Computed values

[DFT-PBEsol] HgCs2F6 in #225: energy of formation = -1.8 eV/atom
[DFT-r2SCAN] ordered AcOBr0.25Cl0.75 in #107: density = 7.264 g/cm³, mean distance to the nearest neighbour = 2.755 Å, lattice constant a = 6.041 Å, lattice constant c = 14.51 Å, mean distance from Br to its 18 nearest neighbours = 3.660 Å, mean distance from Cl to its 18 nearest neighbours = 3.643 Å
[DFT-HSE06] Ga6AuRu5 in #71, neutral missing ruthenium atom (site 1 of 3), 24-site supercell: density of states within about 0.4 eV of the Fermi level = 0.274 states/eV per atom
[DFT-PBEsol] SnIn2Te in #122: calculated gap between filled and empty levels = 0.017 eV